When the RuCuAl (1 1 0) surface (F$\bar{4}$3m) (9.9 Å film) is calculated with r²SCAN, the surface energy is 0.15 J/m².